Q: What does r2SCAN+U give for YMnTeO₆ (C2/c, #15) (remark: without LO-TO splitting)?
A: The highest zone-center phonon frequency is 754 cm⁻¹.

Task: estimate the r2SCAN+rVV10 result for zinc-blende MgSe (F-43m) (remark: without LO-TO splitting).
Answer: highest zone-center phonon frequency 277 cm⁻¹

Q: What does r²SCAN give for La4Ga2O9 (P21/c) (remark: without LO-TO splitting)?
A: The highest zone-center phonon frequency is 768 cm⁻¹.

Q: What does r²SCAN give for SrCa2N2 (P-3m1) (remark: without LO-TO splitting)?
A: The highest zone-center phonon frequency is 407 cm⁻¹.

Task: estimate the r²SCAN result for Cd5ZnO6 (C2/m) (remark: without LO-TO splitting).
Answer: highest zone-center phonon frequency 477 cm⁻¹

Task: estimate the r²SCAN result for natrolite (Na₂Al₂Si₃O₁₀·2H₂O) (remark: without LO-TO splitting).
Answer: highest zone-center phonon frequency 3705 cm⁻¹

Q: What does r²SCAN give for KCuThS₃ (Cmcm, #63) (remark: without LO-TO splitting)?
A: The highest zone-center phonon frequency is 334 cm⁻¹.

Q: What does r²SCAN give for GaRhO3 (R-3) (remark: without LO-TO splitting)?
A: The highest zone-center phonon frequency is 676 cm⁻¹.

Q: What does r²SCAN give for Cs₂Sb₃O(PO₄)₃ (P1̄, #2) (remark: without LO-TO splitting)?
A: The highest zone-center phonon frequency is 1159 cm⁻¹.

Task: estimate the r²SCAN result for SrWN3 (P1) (remark: without LO-TO splitting).
Answer: highest zone-center phonon frequency 961 cm⁻¹

Task: estimate the r²SCAN result for BaLaScO₄ (I4mm, #107) (remark: has imaginary modes; without LO-TO splitting).
Answer: highest zone-center phonon frequency 571 cm⁻¹

Task: estimate the r2SCAN+U result for MnSiO₃ clinopyroxene (remark: without LO-TO splitting).
Answer: highest zone-center phonon frequency 1102 cm⁻¹

Q: What does r2SCAN+U give for CoMnCrO₄ (P4₁22, #91) (remark: without LO-TO splitting)?
A: The highest zone-center phonon frequency is 678 cm⁻¹.

Task: estimate the r2SCAN+rVV10 result for WTe₂ (Pmn2₁, #31) (remark: without LO-TO splitting).
Answer: highest zone-center phonon frequency 240 cm⁻¹

Q: What does r2SCAN+U give for MgFe(CO₃)₂ (P1̄, #2) (remark: without LO-TO splitting)?
A: The highest zone-center phonon frequency is 1445 cm⁻¹.

Q: What does r²SCAN give for superfluorous phase B (Mg₁₀Si₃O₁₄F₄) (remark: without LO-TO splitting)?
A: The highest zone-center phonon frequency is 980 cm⁻¹.